compound, case, functional, remark, energy of the transition state relative to the gas-phase reactant [eV]
H abstraction from H2O* to give OH* and H* on Ru(0001) bearing 1.3 PhEt per nm², "1.59 nm² cell, PhEt: ethylbenzene", RPBE//rev-vdW-DF2, any barrier to entering the layer is left out, 0.63